DFT results

formula  space group  system  theory  remark  energy of formation [eV]
Hf2ZrTiO8  Pm, #6  neutral oxygen vacancy (V_{O}) (next to 1 Ti), 24 atoms per supercell, pure elements as reference  r²SCAN+D3(BJ)-ATM  doubtful: it includes the strain energy of another functional's geometry  6.07
Sc4SnO8  C2/m, #12  neutral oxygen vacancy (V_{O}) (next to 1 Sc and 2 Sn), 26 atoms per supercell, pure elements as reference  PBE  -  4.19
SnSi7Ge8  Pm, #6  neutral silicon-on-germanium antisite (Si_{Ge}) (site 7 of 8), 32 atoms per supercell, pure elements as reference  SevenNet-l3i5 (machine-learned potential)  -  0.03
LaAgSb2  P4/nmm, #129  neutral silver vacancy (V_{Ag}), 32 atoms per supercell, pure elements as reference  vdW-DF2  doubtful: it includes the strain energy of another functional's geometry  0.12
Sn2GeSe6  C2/m, #12  neutral germanium-on-tin antisite (Ge_{Sn}), 27 atoms per supercell, pure elements as reference  PBEsol+D3  doubtful: it includes the strain energy of another functional's geometry  0.75
calcite CaCO3  R-3c  neutral Li interstitial, 40-atom cell, from the pure elements  MS2  doubtful: it includes the strain energy of another functional's geometry  0.91
Li2Ga2SiGe  P-4m2, #115  neutral germanium-on-gallium antisite (Ge_{Ga}), 24 atoms per supercell, pure elements as reference  LDA  doubtful: it includes the strain energy of another functional's geometry  0.84
In3GaSe4  P3m1  neutral Ga vacancy (site 2 of 2), 48-atom cell, from the pure elements  LDA  doubtful: it includes the strain energy of another functional's geometry  2.05
TaWSi2C4  P3m1, #156  neutral carbon vacancy (V_{C}) (next to 3 Ta and 1 W), 32 atoms per supercell, pure elements as reference  PBEsol  doubtful: it includes the strain energy of another functional's geometry  0.54
InBP2  R3m  neutral B-on-P antisite (4-fold site), 28-atom cell, from the pure elements  LDA  doubtful: it includes the strain energy of another functional's geometry  1.33
1T-LiTiS2  P-3m1, #164  neutral native lithium interstitial (Li_{i}), 36 atoms per supercell, pure elements as reference  PET-MAD-S 1.6 (machine-learned potential)  -  -0.17
HfTi2NbN4  P-1, #2  neutral titanium-on-niobium antisite (Ti_{Nb}), 32 atoms per supercell, pure elements as reference  PBEsol  -  -1.32
rutile IrO2  -  neutral oxygen vacancy (V_{O}), O-rich environment, 24 atoms per supercell  PBEsol  -  3.60
TiSnS4  P-3m1  neutral S vacancy (next to 3 Sn), 24-atom cell, from the pure elements  PBE+D3(BJ)  -  1.75
TiSi2O6  C222  neutral O vacancy (next to 2 Si), 36-atom cell, from the pure elements  SevenNet-l3i5 (machine-learned potential)  -  5.72
WMo2S4Se2  P3m1, #156  neutral molybdenum-on-selenium antisite (Mo_{Se}) (next to 3 Mo), 36 atoms per supercell, pure elements as reference  PET-OMat-S (machine-learned potential)  doubtful: it includes the strain energy of another functional's geometry  4.37